crystal	case	theory	remark	result
amorphous In-Ga-Zn-O (In:Ga:Zn = 3:2:1)	O atom (neighbours Ga at 1.88 Å (which has 4 O), In at 2.14 Å (6 O), In at 2.23 Å (5 O), Ga at 2.24 Å (5 O)), undefected host, quenched structure no. 2, broadening width 1 eV, energies corrected to reproduce the experimental peak in ZnO	r2SCAN with half a core hole	not checked against measurements; a learned potential made the glass	O K-edge absorption intensity at the top of peak 1 of 3 (as a cross section) 1.34 Mb; absolute height of the 2nd of 3 peaks in the oxygen K-edge absorption spectrum 0.95 Mb; O K-edge XANES peak cross-section (peak 3 of 3) 0.51 Mb
amorphous gallium zinc oxide with an atomic Ga:Zn ratio of 5:1	O atom (of a hydroxyl; neighbours Ga at 2.06 Å (which has 6 O), Zn at 2.07 Å (4 O), Ga at 2.25 Å (5 O); H at 0.971 Å; 0.97 Å from the defect) at interstitial H (charge +1; as a hydroxyl; nearest metals Ga at 2.3 Å, Zn at 2.3 Å, Ga at 2.6 Å, Ga at 2.7 Å and Ga at 2.8 Å), spectral broadening 1 eV, measured ZnO peak used as the energy calibration standard	LAK with a full core hole on r2SCAN geometries	not checked against measurements; a learned potential made the glass; includes a lasting rearrangement of the glass	O K-edge absorption intensity at the top of peak 1 of 2 (as a cross section) 1.33 Mb; absolute height of the 2nd of 2 peaks in the oxygen K-edge absorption spectrum 0.90 Mb
amorphous InGaZnO₄ quenched at 270 K/ps	O atom (neighbours In at 2.03 Å (which has 5 O), In at 2.04 Å (5 O), In at 2.36 Å (6 O); 3.99 Å from the defect) at an O vacancy (charge 0; the missing O was bonded to 1 In, 1 Ga and 2 Zn; nearest metals In at 1.6 Å, Zn at 1.8 Å, Ga at 2.3 Å, Zn at 2.8 Å and Ga at 3.4 Å), spectral broadening 1 eV, measured ZnO peak used as the energy calibration standard	r2SCAN with half a core hole	not checked against measurements; a learned potential made the glass	O K-edge absorption intensity at the top of peak 1 of 4 (as a cross section) 1.06 Mb; absolute height of the 2nd of 4 peaks in the oxygen K-edge absorption spectrum 0.65 Mb; O K-edge XANES peak cross-section (peak 3 of 4) 1.00 Mb; σ_abs at the 4th of 4 O K-edge maxima 0.59 Mb
amorphous In-Ga-Zn-O (In:Ga:Zn = 2:1:1)	O atom (neighbours Ga at 1.89 Å (which has 5 O), Zn at 2.10 Å (5 O), In at 2.16 Å (5 O), In at 2.37 Å (6 O)), undefected host, quenched structure no. 5, broadening width 1 eV, energies corrected to reproduce the experimental peak in ZnO	LAK with a full core hole on r2SCAN geometries	not checked against measurements; a learned potential made the glass	O K-edge absorption intensity at the top of peak 1 of 3 (as a cross section) 0.87 Mb; absolute height of the 2nd of 3 peaks in the oxygen K-edge absorption spectrum 0.80 Mb; O K-edge XANES peak cross-section (peak 3 of 3) 0.73 Mb